Computed values

Calculations on HfCo<sub>6</sub>Ga<sub>5</sub> (Cmmm) with PBEsol yield a longitudinal speed of sound in a polycrystal of 5.175 km/s, a transverse speed of sound in a polycrystal of 2.406 km/s and an elastic Debye temperature of 351.9 K.
Calculations on S on the O site (site 3 of 7) in ordered Ge<sub>0.2</sub>Si<sub>0.8</sub>O<sub>2</sub> (Cm) (on 1 of 20 sublattice sites) with r²SCAN+D3(BJ) yield a substitution energy of 3.46 eV.